Simulation summary

a-Al2O3 slab with 7.2 surface OH per nm², WF6 adsorbed on a full inhibitor layer of bis(dimethylamino)dimethylsilane (bound by SiMe2(NMe2)2 + H* → SiC4H12N* + C2H7N; 1.8 per nm²), less one molecule per cell,, in-plane cell area 1.11 nm², pressure of the gas 10 Pa; transition-state theory on r2SCAN+rVV10 (remark: not checked against measurements; one patch of a glass that a learned potential made; the slab has a lower form; with estimated vibrations); lg θeq for molecular adsorption at 400 °C, with no reactions considered -5.9
Ru(0001) (clean surface), HfCl4 adsorbed on a full inhibitor layer of aniline (bound by aniline → C6H6N* + ½ H2; 1.9 per nm²), less one molecule per cell,, in-plane cell area 1.57 nm², pressure of the gas 10 Pa; transition-state theory on r2SCAN+rVV10 (remark: not checked against measurements; with estimated vibrations); lg θeq for molecular adsorption at 250 °C, with no reactions considered 0.0
β-Si3N4(0001) functionalized with Si-H (6.0 nm⁻²) and NH (6.0 nm⁻²), butanethiol adsorbed, in-plane cell area 1.50 nm², pressure of the gas 10 Pa; transition-state theory on rev-vdW-DF2//r2SCAN+rVV10 (remark: not checked against measurements); lg θeq for molecular adsorption at 250 °C, with no reactions considered -8.3
W(110) (clean surface), Mo(CO)6 adsorbed on a full inhibitor layer of butyl(dimethylamino)dimethylsilane (bound by SiMe2(nBu)(NMe2) → SiC8H20N* + ½ H2; 2.0 per nm²), in-plane cell area 1.48 nm², pressure of the gas 10 Pa; transition-state theory on rev-vdW-DF2//r2SCAN+rVV10 (remark: not checked against measurements; it binds more strongly between the inhibitors; with estimated vibrations); lg θeq for molecular adsorption at 250 °C, with no reactions considered -8.7
a-SiO2 slab with 4.1 surface OH per nm², MoF6 adsorbed on a full inhibitor layer of acetic acid (bound by AcOH + OH* → C2H3O2* + H2O; 3.4 per nm²), less one molecule per cell,, in-plane cell area 1.45 nm², pressure of the gas 10 Pa; transition-state theory on r2SCAN+rVV10 (remark: not checked against measurements; one patch of a glass that a learned potential made; the slab has a lower form; with estimated vibrations); lg θeq for molecular adsorption at 400 °C, with no reactions considered -10.1
a-HfO2 slab with 6.7 surface OH per nm², tetrakis(tert-butoxo)hafnium adsorbed on a full inhibitor layer of butylphosphonic acid (bound by BuPO3H2 + OH* → PC4H10O3* + H2O; 3.3 per nm²), less one molecule per cell,, in-plane cell area 1.19 nm², pressure of the gas 10 Pa; transition-state theory on rev-vdW-DF2//r2SCAN+rVV10 (remark: not checked against measurements; crowded by its periodic images; one patch of a glass that a learned potential made; with estimated vibrations); lg θeq for molecular adsorption at 250 °C, with no reactions considered -7.6
bare Mo(110), bis(ethylbenzene)molybdenum adsorbed on a full inhibitor layer of acetic acid (bound by AcOH → C2H3O* + O* + ½ H2; 3.9 per nm²), less one molecule per cell,, 1.54 nm² cell, gas at 10 Pa; transition-state theory on optB88-vdW//r2SCAN+rVV10 (remark: not checked against measurements; the adsorbed precursor is ionized, so this holds only at about one per cell; with estimated vibrations); lg θeq for molecular adsorption at 250 °C, with no reactions considered 0.0
pristine TiN(100), (1-ethyl-1,4-cyclohexadiene)(ethylbenzene)ruthenium adsorbed, in-plane cell area 1.16 nm², pressure of the gas 10 Pa; transition-state theory on rev-vdW-DF2//r2SCAN+rVV10 (remark: not checked against measurements; a lower, reacted state exists; crowded by its periodic images); lg θeq for molecular adsorption at 250 °C, with no reactions considered -5.0